Eu-doped polar orthorhombic Hf$_{0.5}$Zr$_{0.5}$O$_2$ (Pca2₁) with Eu on 12.5% of cation sites and charge-compensating vacancies on 3.12% of O sites, fully relaxed, one Hf$_{14}$Zr$_{14}$Eu$_4$O$_{62}$ special quasirandom structure (SQS), single-domain, x_1 along the long axis and x_3 along P, with P referenced to fluorite
functional: r²SCAN+rVV10
remark: not checked against measurements
piezoelectric constant d33: -1.6 pm/V
piezoelectric constant d31: 1.9 pm/V
piezoelectric constant d32: -3.3 pm/V
piezoelectric constant d15: 3.8 pm/V
piezoelectric constant d24: 9.9 pm/V
piezoelectric constant d33,f of a clamped film (along c): -2.19 pm/V

calcium- and tin-codoped wurtzite GaN, with 4.17% and 4.17% of cation sites occupied, respectively, 0 GPa, Ga$_{44}$Ca$_2$Sn$_2$N$_{48}$ quasirandom supercell, single configuration, one polar domain
functional: r2SCAN
remark: the same calculation in r2SCAN+rVV10 missed its lab check
piezoelectric constant d33: 3.2 pm/V
piezoelectric constant d31: -1.6 pm/V
piezoelectric constant d15: -3.4 pm/V
piezoelectric constant d33,f of a clamped film (along c): 2.30 pm/V